r2SCAN molecular dynamics predicts that one impact of a neutral 25 eV H atom on bare Si(100), with buckled dimers (p(2×2)) (incident along the normal, aimed at a point 0.1 Å from the highest Si atom, on a line that passes 0.10 Å from Si at the top and 1.82 Å from Si 1.4 Å below the top, slab at 0 K, depths below the host's highest atom, negative above it) (remark: the pseudopotentials make the closest collision's repulsion too low; one trajectory, not a mean) has a ΔPE at 0.1 fs of -0.13 eV, a ΔPE at 1 fs of -0.56 eV, a ΔPE at 1.9 fs of -2.28 eV, a ΔPE at 2.8 fs of -1.51 eV, a ΔPE at 3.9 fs of 23.76 eV and a ΔPE at 4.4 fs of 12.75 eV.

r2SCAN+rVV10 predicts that a vacuum-separated Hf0.5Zr0.5O2 (011) slab containing 12 cation planes and constructed from the non-centrosymmetric orthorhombic structure (space group Pca2_1) (polar axis c, Hf and Zr in alternate planes, with 3 H2O taken up on each face and 1 × (H⁺ taken off on the positive face and H⁺ added on the negative face) per 37 Å² cell) (remark: not checked against measurements) has a ratio of mid-film to bulk polar displacement along the bulk polar direction of 104 %, a magnitude of the in-plane cation–anion polar displacement at the film center of 0.204 Å and a u_cation − u_anion at the slab center, projected on the normal pointing to the positive face of 0.219 Å.

RPBE//rev-vdW-DF2 predicts that the dissociation of Mo(HCl)N* into MoN* and HCl* on Mo/N-terminated β-Mo2N(001) has a transition-state energy relative to the adsorbed reactant of 0.41 eV.

r2SCAN+rVV10 gives adsorption system of GaCl3 on hydroxylated HfO2(-111) (monoclinic phase), 2.3 terminal and 2.3 bridging OH nm^-2 (coverage 0.76 per nm², intact) a surface distortion energy of 1.14 eV, an adsorbate strain energy (distortion/interaction analysis) of 0.81 eV, a ΔE_int of the deformed adsorbate and slab of -4.66 eV, a ΔE_c,nl on adsorption (nonlocal dispersion term) of -0.43 eV, an adsorption-induced change in zero-point energy of 0.04 eV and a highest harmonic vibrational frequency of the adsorbate of 412 1/cm.

r2SCAN+rVV10 gives a wurtzite-phase GaN(0001) film with top and bottom CoAl(110) electrodes shorted together (8 cation planes thick, CsCl-type CoAl strained to fit the film, abrupt single-domain model) (remark: the same calculation in HSE06 missed its lab check; sensitive to spin; in GaN, electron barriers came out too high and hole barriers too low) an E_C − E_F at the interface that the polarisation points away from of 0.59 eV, an electron Schottky barrier height with polarization pointing toward the interface of 1.45 eV, a depth of the valence-band maximum below the electrode Fermi level (P away from the interface) of 1.71 eV and a p-type Schottky barrier with polarisation pointing towards the interface of 0.86 eV.

r2SCAN meta-GGA gives an O atom (bonded to 1 In, 1 Ga and 2 Zn; 2.90 Å from the defect) at interstitial H (charge -1; as H on metal; nearest metals Zn at 1.7 Å, In at 1.9 Å, In at 2.6 Å, Zn at 2.7 Å and In at 3.0 Å) in a-InGaZnO (In:Ga:Zn = 2:1:1) (remark: not checked against measurements; a learned potential made the glass; usually not the lowest form at this charge; without the cell's charged background, about 0.2 eV higher per unit of positive charge; with the core hole its sign may differ) an initial-state O 1s binding energy relative to the average for oxygen in the defect-free film of 0.24 eV and an initial-state chemical shift of the O 1s XPS binding energy from the same atom's defect-free value of -0.01 eV.

BEEF-vdW on rescaled rev-vdW-DF2 geometries gives N in place of one Al atom 2.9 Å below the Al-terminated NiAl(100) surface (N relaxes off the site) (remark: the same calculation in rev-vdW-DF2 missed its lab check on pure metals; run without spin, though it may be magnetic; a host atom moved far off its site; metastable, as a structure with a displaced host atom lies lower; reference state: run without spin, though it may be magnetic) a segregation energy ΔE_seg referenced to a like site 5.7 Å beneath the surface (negative values favour this site) of -1.17 eV.

RPBE//rev-vdW-DF2 predicts that C2H2 adsorbed on Ir(111) precovered with 3.9 C per nm² (1.03 nm² cell) (remark: the same calculation in rev-vdW-DF2 missed its lab check on clean surfaces; the search may have missed a lower arrangement of the layer) has an adsorption energy, with more negative values meaning stronger binding of -1.75 eV and a change in adsorption energy relative to the clean surface (positive = weaker binding) of 0.56 eV.